DFT results

| crystal | symmetry | system | theory | result |
|---|---|---|---|---|
| Na2ThAs2 | P-3m1 | +2.4% biaxial strain in the (11-20) plane, other dimensions held | DFT (r2SCAN) | total energy per atom referenced to zero strain 9.561 meV atom⁻¹; mean in-plane stress (negative in compression) 2.247 GPa |
| mercuric molybdate (HgMoO4) | C2/c, monoclinic | [100] axis strained uniaxially by +2.4% | DFT (r2SCAN) | total energy per atom referenced to zero strain 3.657 meV atom⁻¹; applied uniaxial stress (σ > 0 for tension) 3.663 GPa |